Calculated properties

* Ge(110) surface with its remaining dangling bonds terminated by H, reaction PH2* + H* → PH* + H2(g) (elimination from an adsorbed fragment; the group's H leaves with the other site's H) at two bonded surface atoms (Ge-PH2 and Ge-H), 1.36 nm² slab cell: r2SCAN+rVV10 zero-point energy difference between transition state and initial state -0.11 eV